BiFeO3 [C2/c]
functional: r²SCAN+U
mean net atomic charge of Bi from Bader analysis: 1.93 e
mean net atomic charge of Fe from Bader analysis: 1.91 e
mean net atomic charge of O from Bader analysis: -1.28 e

CaZrCu4Al2 [P-6m2]
functional: r²SCAN
shear elastic modulus: 48.3 GPa
Young's modulus E: 121 GPa
Poisson coefficient: 0.25
theoretical density: 5.48 g/cc
bulk modulus −V(∂P/∂V): 76.8 GPa
universal anisotropic index: 0.52